Simulation summary

r2SCAN+rVV10 gives neutral Ga_Al (site 1 of 4) in Ga3Al4As6Sb (Imm2) (28-atom cell) a computed largest gap near E_F of 1.120 eV and a computed E_gap (HOMO-LUMO) of 1.120 eV.
HSE12s+SOC predicts that Ga5P4Sb(100) surface (I-4) (17.6 Å film) has a computed E_gap of 1.67 eV.
AM05 predicts that Y5NiAu4(101) surface (P4/mmm) (10.3 Å film) has a computed E_gap of 0.00 eV.
DFT-HSE06 gives neutral Va_O (next to 1 V) in VNbW2O10 (P4mm) (28-atom cell, from the pure elements) (remark: doubtful: it includes the strain energy of another functional's geometry) an energy of formation of 2.87 eV.
DFT-PBEsol gives PtAgBi2O6 (R3) a unit-cell parameter a of 5.755 angstrom and a c-axis length of 15.14 angstrom.
rev-vdW-DF2 gives Pt2Al3 (P-3m1) a D(E) averaged from about 0.4 eV below to about 0.4 eV above E_F of 0.193 states/eV per atom.
DFT-PBEsol gives neutral V_N (site 5 of 8) in Ti3Mo4RuN8 (Cm) (32-atom cell, from the pure elements) an energy of formation of 2.92 eV.
r2SCAN+rVV10 gives NiSnSb(110) surface (Pmn21) (8.7 Å film) a γ_surf of 0.95 J m-2.
HSEsol gives CdHg4Se2Te3(100) surface (I-4m2) (6.8 Å film) a conduction band minimum below the vacuum level of 4.38 eV.
DFT-PBEsol gives Hf2MoRu(110) surface (P4/mmm) (6.8 Å film) a D(E) averaged from about 0.2 eV below to about 0.2 eV above E_F of 1.423 states/eV per atom.
DFT (LDA) gives neutral V_Ta in Ta2Nb5Rh (I4/mmm) (32-atom cell) a D(E) averaged from about 0.4 eV below to about 0.4 eV above E_F of 0.943 states/eV per atom.
DFT-PBEsol gives the (100) surface of BaCuCrAs2 (I-4m2) (4.1 Å film) a work function φ of 4.19 eV.
r2SCAN+D3(BJ)-ATM gives α-Zn3V2O8 a ΔH_f of -2.16 eV per atom.
MS1 gives A15 Cr3Rh (Pm-3n) a cell volume per atom of 12.0 A^3/atom.
rVV10 predicts that a (100) film of SrRhZn (about 9 Å thick (on the ordered crystal's own axes)) has a work function φ of 3.36 eV.
DFT-r2SCAN predicts that TaW3MoN5 (P3m1) has a D(E) averaged from about 0.4 eV below to about 0.4 eV above E_F of 0.443 states/eV per atom.
DFT-r2SCAN predicts that Rh substituting for Mg in Mg2C (Fm-3m) (3.85% Rh) (remark: doubtful: the cell's symmetry or starting geometry may have kept it from a lower structure) has a unit-cell parameter a of 5.417 angstrom, a doped-site bond distance d_avg, averaged over the 4 nearest neighbours of 2.395 angstrom and a change in cell volume per atom of -0.320 %.
r2SCAN+rVV10 gives Pd_Pt in Hf2V3Pt (R-3m) (1 in 4) a D(E) averaged from about 0.4 eV below to about 0.4 eV above E_F of 0.812 states/eV per atom.
DFT (LDA) gives Al_Ge in Zr2TiGeO8 (I-4) (1 in 4) (remark: doubtful: the moment doesn't fit the electron count, so bands are partly filled on this k-mesh) a total magnetization of the cell of 0.549 μ_B and a maximum spin magnetic moment on a single atom of 0.043 μ_B.
DFT-r2SCAN predicts that Y3NiTe (P21/m) has a cell volume per atom of 26.2 A^3/atom.
DFT-r2SCAN predicts that Ag2Zn3Ga2 (C2/m) has a closest atom–atom distance of 2.656 angstrom.
DFT-r2SCAN gives SrCu4Ga4(101) surface (I4/m) (7.9 Å film) a D(E) averaged from about 0.2 eV below to about 0.2 eV above E_F of 0.393 states/eV per atom.
DFT-HSE06 gives a neutral Nb vacancy (next to 4 C and 1 N) in TiNbCN (P-6m2) (36-atom cell) a D(E) averaged from about 0.4 eV below to about 0.4 eV above E_F of 0.308 states/eV per atom.
DFT-HSE06 gives ScIn2AlN4(11-20) surface (R3m) (7.9 Å film) (remark: doubtful: the k-mesh, or the interpolation on it, may be too coarse) a computed min. direct gap of 0.336 eV.
DFT-HSE06 gives Cr4AgZnTe2Se6 (R3m) a D(E) averaged from about 0.4 eV below to about 0.4 eV above E_F of 0.229 states/eV per atom, a spin polarization near the Fermi level of 35.43 % and a maximum spin magnetic moment on a single atom of 3.208 μ_B.
DFT-r2SCAN predicts that V2Pt9Ag (P4/mmm) has a unit-cell parameter a of 3.908 angstrom and a c-axis length of 11.81 angstrom.
DFT-HSE06 predicts that Pt4Ni3Sn(100) surface (I4/mmm) (3.9 Å film) (remark: doubtful: the cells may be in different spin or electronic states, so their differences needn't come from the stated change) has a D(E) averaged from about 0.2 eV below to about 0.2 eV above E_F of 0.345 states/eV per atom, a spin polarization near the Fermi level of -18.11 % and a maximum spin magnetic moment on a single atom of 1.322 μ_B.
DFT-PBEsol gives Sr6SeTe5 (C2/m) (remark: without LO-TO splitting) an ω_max(Γ) of 152 cm^-1.
rVV10 predicts that neutral Cu_i in Bi3SbSTe5 (Cm) (30-atom cell) has a maximum atomic displacement in the host lattice of 0.242 angstrom.
DFT-HSE06 predicts that the (10-10) surface of Ti3Co2Ga3 (P-62m) (17.1 Å film) has a computed E_gap of 0.00 eV.
DFT-r2SCAN predicts that neutral V_N (site 2 of 3) in Hf6Ta2C5N3 (Pm) (32-atom cell) has an average outward displacement of the defect's nearest neighbors of 0.013 angstrom and a maximum atomic displacement in the host lattice of 0.035 angstrom.
optB88-vdW gives SrInAlGe2(11-20) surface (P3m1) (8.7 Å film) an ionization potential of 3.78 eV.